Calculated properties

Ag8Ca3Pd [R3m] was studied in r²SCAN, where its states at the Fermi level equals 0.42 per eV per atom.
Within r²SCAN, Sc5Ni2Pt [I4/mcm] is found to have a states at the Fermi level of 1.15 per eV per atom.